Calculated properties

Within PET-OMat-S (machine-learned potential), Ta4N3 (space group I4/mmm) (+2.4% uniaxial strain along [001]) is found to have a minimum optical phonon frequency ω_min at the Γ point (imaginary modes negative) of 76.66 cm⁻¹. Within DFT-PBEsol, WCo2Cu (space group I4/mmm) is found to have a minimum optical phonon frequency ω_min at the Γ point (imaginary modes negative) of 148.8 cm⁻¹. Within BEEF-vdW, SrCO3 (strontium carbonate) (space group Imm2) is found to have a minimum optical phonon frequency ω_min at the Γ point (imaginary modes negative) of 106.5 cm⁻¹. TaV3S4Se4 (space group P3m1) was studied in r²SCAN+D3(BJ) (remark: doubtful), where its minimum optical phonon frequency ω_min at the Γ point (imaginary modes negative) equals 16.77 cm⁻¹. Within PET-OMAD-S (machine-learned potential), Zr6Al2GaC3 (space group C2/m) (ε_biax = -1% in the (001) plane) is found to have a minimum optical phonon frequency ω_min at the Γ point (imaginary modes negative) of 94.12 cm⁻¹. Within DFT-PBEsol, Rb2CaMgF6 (space group Fm-3m) (P = 1.5 GPa) is found to have a minimum optical phonon frequency ω_min at the Γ point (imaginary modes negative) of 70.14 cm⁻¹. LiSrZnF6 (space group P312) (ε_biax = +1.5% in the (0001) plane) was studied in DFT-PBEsol, where its minimum optical phonon frequency ω_min at the Γ point (imaginary modes negative) equals 78.38 cm⁻¹. BaPdGeSi2 (space group I4mm) was studied in DFT-PBEsol, where its minimum optical phonon frequency ω_min at the Γ point (imaginary modes negative) equals 111.8 cm⁻¹, its ρph(300 K) in the ab plane equals 18.03 μΩ-cm, its phonon-induced electrical resistivity in the c direction at 300 K equals 39.06 μΩ-cm, its electron-phonon coupling strength λ equals 0.465 and its electronic MFP λe (T = 300 K) equals 7.794 nm. Within DFT-PBEsol, GaAlAsSb (space group R3m) (under +3% shear between [11-20] and [0001]) is found to have a minimum optical phonon frequency ω_min at the Γ point (imaginary modes negative) of 37.91 cm⁻¹. Within DFT-HSE06, Rb2CdF2Br2 (space group I4/mmm) is found to have a minimum optical phonon frequency ω_min at the Γ point (imaginary modes negative) of 43.51 cm⁻¹. HfTiBS (space group P63mc) was studied in DFT-PBEsol, where its minimum optical phonon frequency ω_min at the Γ point (imaginary modes negative) equals 89.37 cm⁻¹, its ρph(300 K) in the ab plane equals 20.73 μΩ-cm, its phonon-induced electrical resistivity in the c direction at 300 K equals 75.28 μΩ-cm, its electron-phonon coupling strength λ equals 0.378 and its electronic MFP λe (T = 300 K) equals 5.168 nm. GaY4N5 (space group Imm2) was studied in DFT-PBEsol, where its minimum optical phonon frequency ω_min at the Γ point (imaginary modes negative) equals 77.43 cm⁻¹, its mean clamped-ion dielectric constant equals 6.894 and its orientationally averaged refractive index in the long-wavelength limit equals 2.626. In3Al3P5Bi (space group Cm) was studied in PET-OMat-S (machine-learned potential), where its minimum optical phonon frequency ω_min at the Γ point (imaginary modes negative) equals 36.12 cm⁻¹. Sr2Ca4TeSe5 (space group C2) (under +1.12% shear between [100] and [010]) was studied in DFT-PBEsol, where its minimum optical phonon frequency ω_min at the Γ point (imaginary modes negative) equals 80.50 cm⁻¹. Ba2LuZrO6 (space group C2/m) was studied in MACE-MPA-0 (machine-learned potential), where its minimum optical phonon frequency ω_min at the Γ point (imaginary modes negative) equals -34.08 cm⁻¹. CuAgB2S4 (space group I-4) (ε_biax = +2.4% in the (100) plane) was studied in PET-OMat-S+D3(BJ) (machine-learned potential), where its minimum optical phonon frequency ω_min at the Γ point (imaginary modes negative) equals 53.77 cm⁻¹.